Computed values

Compound  Space group  System  experiment  Functional  Remark  Result
KMgAs  No. 129  (100) surface plane, 11.4 Å thin film  -  HSE06@PBE  -  IP 4.05 eV
PtCu  No. 99  (110) surface plane, 3.9 Å thin film  -  MEAM (force field)  -  E_surf 1.80 J/m²
Ag₂Cu₃Al₅  No. 12  (010) surface plane, 8.3 Å thin film  -  DFT (PBEsol)  -  electron work function 4.72 eV
NbSnS3Se  P3m1  neutral Se vacancy, 24-atom cell  -  optB88-vdW  -  density of states N(E) averaged over approximately EF ± 0.4 eV 0.287 states/eV per atom
zinc-blende GaAs  F-43m  (110) surface, 16.3 Å film  ionisation energy 5.49 eV ((110) face, photothreshold)  DFT-LDA  -  IP 5.09 eV
1T-NiTe2  P-3m1  (10-10) surface, 13.3 Å film  -  DFT-LDA  doubtful  density of states N(E) averaged over approximately EF ± 0.2 eV 0.593 states/eV per atom
IGZO (InGaZnO₄)  No. 160  lead at the gallium position (PbGa), on 1 of 4 sublattice sites  -  DFT-LDA  doubtful  net spin magnetic moment per cell 0.119 Bohr magnetons; highest spin moment of any atom 0.053 Bohr magnetons
Sb₂SeTe₂  No. 160  2D form, 2-layer  -  r²SCAN+D4  doubtful  IP 5.36 eV
alpha-gallium oxide  No. 167  (0001) surface plane, 11.2 Å thin film  -  DFT-LDA  -  IP 7.01 eV
AuSn4  C2/c  Sb substituting for Sn, 1 in 24  -  DFT-LDA  doubtful: it includes the strain energy of another functional's geometry  substitutional energy 0.21 eV
MoSSe  No. 187  neutral selenium-on-sulfur antisite (SeS), +2% biaxial (0001) strain, 24-atom supercell, elemental reference states  -  PBE+D2  doubtful: it includes the strain energy of another functional's geometry  formation energy 0.31 eV
MnFeNi  No. 47  (110) surface plane, 4.0 Å thin film  -  r2SCAN meta-GGA  -  net spin moment 2.42 μB per atom
HfPt2S6  C2/m  -  -  PBE+D3(BJ)  -  unit-cell parameter a 17.83 Å; unit cell dimension b 3.576 Å; lattice parameter c 5.460 Å; theoretical density 7.263 g/cc; nearest-neighbor distance averaged over all atoms 2.417 Å; angle between the a and c axes of the conventional cell 91.58 deg
Ge  P63/mmc  (0001) surface, 17.4 Å film  Ge (Fd-3m): surface energy 1.06 J/m² ({111} implied)  PET-OMAD-S (machine-learned potential)  -  E_surf 0.38 J/m²
Ga₂AlN₂P  No. 8  neutral missing nitrogen atom (VN) (site 4 of 4), cell size N_atoms = 24  -  DFT (PBEsol)  -  calculated E_LUMO − E_HOMO 0.000 eV
rock salt titanium carbide  -  (110) surface plane, 9.2 Å thin film  TiC (Fm-3m): mean surface energy 1.19 J/m² (face)  vdW-DF2  doubtful: it includes the strain energy of another functional's geometry  E_surf 3.32 J/m²
HfSSe  No. 156  2D form, 5-layer  -  DFT (PBE)  -  EA 5.10 eV
ordered Sn₀.₅Ge₀.₅S₂  No. 88  2D form, 1L  -  rev-vdW-DF2  -  conduction-band effective mass 0.31 m_0
ordered Sn₀.₅Ge₂.₅N₄  No. 82  -  -  DFT (PBEsol)  -  speed of sound (longitudinal, polycrystalline) 6.839 km s⁻¹; speed of sound (shear waves, polycrystal) 3.743 km s⁻¹; ΘD (elastic) 544.6 K
SrMgSeTe  No. 160  (112̄0) surface plane, 8.7 Å thin film  -  HSE06 hybrid DFT  -  calculated Eg (direct) 2.593 eV
diamond cubic Si  Fd-3m  (110) surface, 5.8 Å film, hydrogen-capped  bulk Si (Fd-3m): smallest direct gap 3.4 eV (300 K)  DFT (PBE)  -  calculated Eg (direct) 1.511 eV
InI  -  (010) film, about 12 Å thick, with Na for the outermost In  -  r2SCAN meta-GGA  -  EA 2.46 eV
ordered In₀.₄Ga₀.₂Al₀.₄P  No. 8  neutral indium-on-aluminum antisite (InAl) (site 1 of 2), vs. pure elements, 30 atoms/cell  -  r2SCAN meta-GGA  -  formation energy 0.70 eV
Ca₂Ag₇  No. 63  (001) surface plane, 7.1 Å thin film  -  PET-OMat-S (machine-learned potential)  -  E_surf 0.71 J/m²